Compound, Space group, Case, Functional, Remark, Result, experiment
2H-SiC, -, started as wurtzite, r2SCAN+D3(BJ), doubtful: it includes the strain energy of another functional's geometry, energy of formation -0.4 eV per atom, "SiC (β, cubic, F-43m): formation enthalpy -65.3 kJ/mol, or -0.338 eV/atom (298 K)"
Al6PAs5, "Pm, no. 6", -3% biaxial strain in the (001) plane, r2SCAN meta-GGA, -, volume 21 Å³ per atom, -